First-principles data

compound; case; functional; remark; result
low-cristobalite SiO₂(101) carrying 4.9 single (Q³) SiOH groups per 100 Å²; "reaction In-O-H* + Ti(OMe)4 → In-O-Ti(OMe)3* + MeOH (next cycle's ligand exchange; following O-H* + InMe3 → O-InMe2* + CH4 and then O-InMe2* + H2O → O-InMe(OH)* + CH4 and then O-InMe(OH)* + H2O → O-In(OH)2* + CH4; the grafted In is bonded to one O and one OH of the surface), A_cell = 1.63 nm²"; r2SCAN+rVV10; the starting surface has a lower form; "post-reaction HOMO level of the slab relative to E_vac (any gaseous by-product removed) -6.78 eV; lowest unoccupied eigenvalue of the final-state slab (E_vac = 0, any gas-phase product removed) -2.46 eV; reaction-induced change in the cell's outward surface dipole, with any gaseous byproduct removed, relative to the surface before the step -0.15 e Å"
amorphous Si₃N₄ substrate covered with NH₂ at 4.3 per nm² and NH at 4.3 per nm²; "etch step (*N)2Si(OH)2 + H2O(g) + H2O(g) → (*N)Si(OH)3 + *NH + H2O(g) (H2O breaking the Si-N back bond, with a second H2O as the proton's relay; once the site has reacted with 1 H2O), 1.16 nm² slab cell, reaction at the Si with starting bonds of 1.65 and 1.66 Å to O and 1.74 and 1.74 Å to N, of which the 1.74 Å one is cleaved"; r2SCAN+rVV10; "one patch of a glass that a learned potential made; one site of one small amorphous model; the surface is metastable, as it has a lower form"; "E_HOMO (slab, before reaction, vs. vacuum) -4.53 eV; LUMO level of the slab before the etch step (E_vac = 0) -0.81 eV"
Ge(100)(2×1) with two H atoms per dimer (one on each Ge); etch step (*Ge)2(*GeH)Ge(OH) + H2O(g) + H2O(g) → (*Ge)(*GeH)Ge(OH)2 + *GeH + H2O(g) (H2O breaking the Ge-Ge back bond, with a second H2O as the proton's relay), A_cell = 1.28 nm²; r2SCAN+rVV10; its k-points omit Γ, so the gap may be too wide; "E_HOMO (slab, before reaction, vs. vacuum) -4.93 eV; LUMO level of the slab before the etch step (E_vac = 0) -3.55 eV; E_HOMO of the reacted slab (E_vac = 0, any gas product removed) -5.05 eV"